Cs4RhO4 (C2/m); SevenNet-l3i5 (machine-learned potential); formation energy per atom: -1.1 eV atom⁻¹
Ca4BiTe2Br (I4/mmm, #139); rev-vdW-DF2; direction-averaged hole mass mh (harmonic mean): 0.414 m_e